When ordered AlP0.5As0.5 in R-3m is calculated with PET-OMat-S (machine-learned potential), the atomic volume is 23.0 Å^3/atom.

When Pb2MgZnTe4 in Pm is calculated with r²SCAN, the hole eff. mass (directional harmonic avg.) is 0.493 m_e.

When MgZr2Pt9 in P4/mmm (+2% biaxial strain in the (110) plane, other dimensions held) is calculated with r2SCAN+D3(BJ)+SOC, the density of electronic states g(E) within roughly 0.4 eV on either side of the Fermi level is 0.553 states/eV per atom.

We ran PBEsol+D3(BJ) on Ba2SbBr in R-3m and found that its bulk modulus B0 is 29 GPa.